In2 cluster on Rh(111) (lowest form found, unreacted with the surface) was studied in r2SCAN+rVV10 (remark: this method missed its lab check; the slab's magnetism may be an artefact), where its Eb = [n E_adatom/slab − E_cluster/slab − (n − 1) E_slab]/n equals 0.03 eV, its energy to remove one atom from the cluster as an isolated adatom equals 0.06 eV and its energy released per atom on forming the adsorbed cluster from free gas-phase atoms (positive if exothermic) equals 3.76 eV.

Within r2SCAN+rVV10, a neutral Te atom on P's site in clean GaP (110) (1.25 nm² cell) is found to have a q_Bader(Te), first atomic layer of -0.50 e, a q(Te) from Bader partitioning, layer 2 of -0.54 e, a Bader charge of Te in the third atomic layer of -0.58 e, a Bader charge of the Te atom in the fourth atomic layer of -0.56 e and a q_Bader(Te), sixth atomic layer of -0.56 e.

Within PBEsol on r2SCAN+rVV10 geometries, a short-circuited TiN(111)/Al0.67Sc0.33N(0001)/TiN(111) capacitor with a wurtzite film and Ti-terminated electrodes (8 cation planes thick, ordered alloy with zigzag chains of the rarer cation, rock-salt TiN strained to fit the film, abrupt single-domain model, with Hf in place of all the outermost cations at its top interface, at the bottom electrode) (remark: the same calculation in r2SCAN+rVV10 missed its lab check; the electrode is strained by up to 5.6%; includes any change in the interface's bonding) is found to have a Φn(P away from electrode) − Φn(P toward electrode) of -1.19 eV.

Within r2SCAN-D4//ωB97X-D3(BJ), gaseous Cu(acac)(NCMe) (name: (acetonitrile)(acetylacetonato)copper) (remark: not checked against measurements; the ion may have a lower form) is found to have an EA (adiabatic, to the rearranged anion) of 0.17 eV.